First-principles data

Q: What does r2SCAN+rVV10 give for an Au (100)/ThSe (100) stack?
A: The ideal work of separation (W_sep) is 2.39 J m⁻², the shortest interfacial contact distance is 3.02 Å and the work function of Au minus that of ThSe is 2.57 eV.